Calculated properties

nitrided SiO₂/4H-SiC (polar faces), Si atom (bonded to 4 O at 1.57 to 1.79 Å; 2.8 Å from the defect's centre; 5.0 Å into the amorphous SiO2 from the interface at the C face (000-1) of 4H-SiC) at an O vacancy (charge +2; 2.3 Å into the amorphous SiO2 from the interface at the C face (000-1) of 4H-SiC) in a stack by PBEsol ΔSCF on HSE06 geometries (remark: atoms' shifts narrowly missed their lab check; one small model of the interface; the frozen core made Si's shifts 12% too large in test molecules) => Si 2p ΔBE, final-state part (with defect minus without, same atom) 0.05 eV